Simulation summary

At the r²SCAN level, Sc2Mg3 (P4/mmm) shows a mean Bader basin volume (Sc) of 18.5 Å³ and a mean Bader basin volume (Mg) of 26.2 Å³.